## HfSi on amorphous Al2O3
r2SCAN results
remark: a learned potential made the glass
metal work function after separation from the dielectric: 3.63 eV
work of adhesion Wad for rigid separation: 1.90 J m⁻²

## Ca3Bi on amorphous HfO2
r2SCAN results
remark: a learned potential made the glass
metal work function after separation from the dielectric: 2.93 eV

## CaSi/a-HfSiO4
r2SCAN results
remark: a learned potential made the glass
metal work function after separation from the dielectric: 2.70 eV
work of adhesion Wad for rigid separation: 2.13 J m⁻²

## Ir3Zr/a-Al2O3
r2SCAN results
remark: a learned potential made the glass
metal work function after separation from the dielectric: 3.94 eV
work of adhesion Wad for rigid separation: 2.35 J m⁻²

## Ca3Au on amorphous ZrO2
r2SCAN results
remark: a learned potential made the glass
metal work function after separation from the dielectric: 2.87 eV

## Pt3Ni/a-HfO2
r2SCAN results
remark: a learned potential made the glass
metal work function after separation from the dielectric: 5.16 eV
work of adhesion Wad for rigid separation: 1.85 J m⁻²

## Hf3Sr/a-HfO2
r2SCAN results
remark: a learned potential made the glass
metal work function after separation from the dielectric: 2.75 eV
work of adhesion Wad for rigid separation: 2.94 J m⁻²